Simulation summary

We ran PBEsol ΔSCF on r2SCAN+rVV10 geometries on a surface O atom (bonded to H and 2 Al; donating an H bond to O; 2.5 Å below the adsorbate-free surface's top heavy atom) beside intact adsorbed SiH2I2 on amorphous Al2O3 with 7.2 OH per nm² (coverage 0.90 per nm²) (remark: its lab check passed, but had no case like this; one small patch, and a learned potential made the glass; the surface is metastable, as it has a lower form; partly dissociated, with a bond stretched by over 18%; a bond of the surface opens) and found that its O 1s XPS peak position on a binding-energy scale zeroed at the adsorbate-free surface's vacuum level and calibrated with one measured line is 537.84 eV and its O 1s chemical shift referenced to the substrate's own O 1s line is 1.80 eV.
We ran PBEsol ΔSCF on r2SCAN+rVV10 geometries on an O atom (in CH3O3S; bonded to S, and to Si of the surface) of the adsorbed product of the step OH* + MeSO3H → O3SMe* + H2O on α-cristobalite SiO2(101) with 4.9 single silanols per nm² (coverage 0.61 per nm²) (remark: its lab check passed, but had no case like this; the product may have lower forms) and found that its O 1s XPS peak position on a binding-energy scale zeroed at the adsorbate-free surface's vacuum level and calibrated with one measured line is 539.24 eV and its O 1s chemical shift referenced to the substrate's own O 1s line is 1.30 eV.
When a surface O atom (bonded to 3 Hf, and to Hf of the adsorbate; 1.3 Å below the adsorbate-free surface's top heavy atom) beside the adsorbed product of the step O-Hf(NEtMe)3* + H2O → O-Hf(NEtMe)2(OH)* + HNEtMe (earlier: Hf(NEtMe)4 binds at O-H and loses NEtMe as HNEtMe) on hydroxylated m-HfO2(-111) with terminal and bridging OH coverages of 2.3 and 2.3 nm⁻² (coverage = 0.76/nm2) is calculated with PBEsol ΔSCF on r2SCAN+rVV10 geometries (remark: its lab check passed, but had no case like this; the product may have lower forms), the O 1s XPS peak position on a binding-energy scale zeroed at the adsorbate-free surface's vacuum level and calibrated with one measured line is 535.27 eV and the O 1s chemical shift referenced to the substrate's own O 1s line is -0.07 eV.
When an O atom (bonded to C, and to Ru of the surface) of intact adsorbed CO2 on (2×2)-O_hcp/Ru(0001) at θ_O = 0.25 (coverage = 0.99/nm2) is calculated with r2SCAN ΔSCF on r2SCAN+rVV10 geometries, the O 1s binding energy (referenced to the Fermi level, calibrated to one measured line) is 534.37 eV.
When a surface O atom (bonded to Ga and In, and to Ga of the adsorbate; 0.2 Å below the adsorbate-free surface's top heavy atom) beside reacted GaMe3 (split into C2H6Ga (on O) and CH3 (on Ga)) on clean a-InGaZnO4 slab (coverage = 0.86/nm2) is calculated with PBEsol ΔSCF on r2SCAN+rVV10 geometries (remark: its lab check passed, but had no case like this; one small patch, and a learned potential made the glass; other products may be lower), the O 1s XPS peak position on a binding-energy scale zeroed at the adsorbate-free surface's vacuum level and calibrated with one measured line is 536.91 eV and the O 1s chemical shift referenced to the substrate's own O 1s line is 0.82 eV.
We ran RPBE ΔSCF on r2SCAN+rVV10 geometries on an O atom (bonded to B and C; one of 3 alike) of gaseous triisopropoxyborane (B(OiPr)3) (molecule in vacuo) and found that its O 1s ionization potential (IP, relative to vacuum, aligned to one experimental line) is 537.52 eV and its O 1s core-level shift with respect to O bound to 2 H atoms in gaseous H2O is -2.38 eV.
When a surface O atom (bonded to H and Si, and to Hf of the adsorbate; level with the adsorbate-free surface's top heavy atom; one of 2 alike) beside the adsorbed product of the step O-H* + HfCl4 → O-HfCl3* + HCl on 4H-SiC(0001) with each outermost Si capped by one OH (coverage = 1.02/nm2) is calculated with r2SCAN ΔSCF on r2SCAN+rVV10 geometries (remark: its lab check passed, but had no case like this; an idealized termination; the product may have lower forms), the O 1s XPS peak position on a binding-energy scale zeroed at the adsorbate-free surface's vacuum level and calibrated with one measured line is 537.60 eV.
When an O atom (in C3H6O2; bonded to C, and to Si of the surface) of reacted EtCOOH (inserted into a surface Si-Si bond) on chlorine-passivated Si(100)-2×1 surface with a single Cl on every dimer atom (coverage = 0.85/nm2) is calculated with r2SCAN ΔSCF on r2SCAN+rVV10 geometries (remark: other products may be lower), the O 1s XPS peak position on a binding-energy scale zeroed at the adsorbate-free surface's vacuum level and calibrated with one measured line is 537.20 eV.
When a surface O atom (bonded to H and 5 Mg; donating 2 H bonds to O; 0.2 Å above the adsorbate-free surface's top heavy atom) beside reacted acetylacetone (enol) (split into C5H7O2 (on Mg) and H (on O)) on bare, unpassivated (100) MgO (coverage = 0.71/nm2) is calculated with PBEsol ΔSCF on r2SCAN+rVV10 geometries (remark: other products may be lower), the O 1s XPS peak position on a binding-energy scale zeroed at the adsorbate-free surface's vacuum level and calibrated with one measured line is 536.23 eV and the O 1s chemical shift referenced to the substrate's own O 1s line is 2.19 eV.
We ran r2SCAN ΔSCF on r2SCAN+rVV10 geometries on a surface O atom (bonded to 3 Ti; 2.5 Å below the surface's top heavy atom; one of 6 alike) of fluorinated anatase TiO2(101), with 5.2 terminal F and 5.2 bridging F per nm² (remark: its lab check passed, but had no case like this) and found that its O 1s ionization potential (IP, relative to vacuum, aligned to one experimental line) is 537.62 eV, its O 1s chemical shift referenced to the substrate's own O 1s line is 0.28 eV, its O 1s XPS shift due to initial-state effects, measured from the substrate's own peak is 0.04 eV and its final-state (screening) contribution to the O 1s binding energy shift from the substrate line is 0.24 eV.
We ran RPBE ΔSCF on r2SCAN+rVV10 geometries on an O atom (bonded to C; O-C 1.18 Å) of intact adsorbed CoCp(CO)2 on bare CoSi2(111), ending in a Si-Co-Si trilayer (coverage 0.91 per nm²) (remark: its lab check passed, but had no case like this; partly dissociated, with a bond stretched by over 18%) and found that its O 1s binding energy (referenced to the Fermi level, calibrated to one measured line) is 531.14 eV.
When an O atom (bonded to 2 O) of intact adsorbed O3 on amorphous Si3N4 bearing 4.3 NH2 groups and 4.3 NH groups per square nanometer (coverage = 0.86/nm2) is calculated with PBEsol ΔSCF on r2SCAN+rVV10 geometries (remark: its lab check passed, but had no case like this; one small patch, and a learned potential made the glass; the surface is metastable, as it has a lower form; at best metastable, as a reacted form is lower; less sure, as electrons probably drifted into a level that the hole pulls down), the O 1s XPS peak position on a binding-energy scale zeroed at the adsorbate-free surface's vacuum level and calibrated with one measured line is 537.85 eV.